{"compound": "hexagonal ZnYGe (10-14)", "space_group": "P63/mmc", "method": "r2SCAN+rVV10", "work function [eV]": 4.02}
{"compound": "rhombohedral ReSc6O12 (0001)", "space_group": "R-3", "method": "r²SCAN", "work function [eV]": 4.26}